Simulation summary

Q: What does LDA give for a neutral vacancy on the arsenic sublattice (site 1 of 4) in Ga3PAs2 (P3m1, #156) (36-atom cell) (remark: doubtful)?
A: The net spin moment of the cell is 0.492 μB and the largest spin moment on one atom is 0.041 μB.

Task: estimate the r2SCAN+rVV10 result for Se substituting for O in Sr4NiO6 (R-3c) (8.33% Se) (remark: doubtful: the moment doesn't fit the electron count, so bands are partly filled on this k-mesh).
Answer: net spin moment of the cell 0.666 μB and largest spin moment on one atom 0.397 μB

Q: What does HLE17 give for the neutral arsenic self-interstitial in ordered Ga0.6Al0.4As0.6Sb0.4 (Imm2, #44) (30-atom cell) (remark: doubtful: the moment doesn't fit the electron count, so bands are partly filled on this k-mesh)?
A: The net spin moment of the cell is 0.561 μB and the largest spin moment on one atom is 0.116 μB.

Q: What does r²SCAN give for a neutral vacancy on the lithium sublattice in double perovskite LiLa2MoO6 (40-atom cell)?
A: The net spin moment of the cell is 3 μB and the largest spin moment on one atom is 0.522 μB.